Computed values

| crystal | symmetry | theory | mean atomic volume [Å³/atom] |
|---|---|---|---|
| zirconium germanide Zr5Ge3 | P63/mcm, No. 193 | r²SCAN | 19.9 |